Computed values

Formula  Symmetry  Case  Functional  Remark  Average outward displacement of the defect's nearest neighbors [Å]  max. displacement of host atoms [Å]
Mg2Zn5O7 (magnesium zinc oxide)  R3m  neutral oxygen-site vacancy (site 3 of 7), 42-atom supercell  r2SCAN meta-GGA  -  -0.203  0.293
marcasite FeTe2  Pnnm  neutral Fe vacancy, 24-atom cell  DFT (PBE)  -  0.033  0.063
ordered Ge0.75Si0.25  P-1  neutral germanium-site vacancy (site 6 of 6), 32-atom supercell  DFT (PBE)  -  -0.177  0.409
ordered Ge0.5SiSn0.5C  P3m1  neutral carbon-site vacancy (next to 4 Si), 24-atom supercell  DFT (PBE)  -  -0.251  1.349
In2ScGaO6 (indium scandium gallium oxide)  R3  neutral scandium-site vacancy, 40-atom supercell  DFT (PBEsol)  -  0.170  0.274
Au3In  Pmmn  neutral In vacancy, 32-atom cell  DFT (PBEsol)  -  -0.059  0.106
Ga3ScAl2N6 (gallium scandium aluminum nitride)  P31m  neutral nitrogen-site vacancy (next to 3 Ga and 1 Sc), 36-atom supercell  DFT (PBE)  -  -0.063  0.125
ordered Sn0.5Si1.5Ge3Pb  P31m  neutral lead-on-silicon antisite (next to 3 Ge and 1 Pb), 36-atom supercell  r2SCAN meta-GGA  -  0.217  0.251
NaGe3P3  Pmc21  neutral Ge vacancy (next to 1 Ge and 3 P), 28-atom cell  DFT (PBE)  doubtful: the cell, or its vacuum, may be too small for this result  0.587  0.800
InGa4P5  Imm2  neutral P vacancy (next to 2 Ga and 2 In), 30-atom cell  DFT (PBE)  -  -0.218  0.516
palladium monoselenide  P-3m1  neutral palladium-site vacancy, 36-atom supercell  DFT (PBEsol)  -  -0.044  0.113
As2Te3  C2/m  neutral Te-on-As antisite (next to 1 As and 5 Te), 30-atom cell  PBE+D3(BJ)  -  0.127  0.216